Calculated properties

With DFT (PBEsol), we obtain for Y2NS [P63/mmc] an elastic constant C33 of 252.4 GPa, an elastic constant C44 of 98.49 GPa, a Poisson's ratio (Hill average) of 0.226, a longitudinal speed of sound in a polycrystal of 6.751 km/s, a transverse speed of sound in a polycrystal of 4.017 km/s and an elastic Debye temperature of 511.7 K.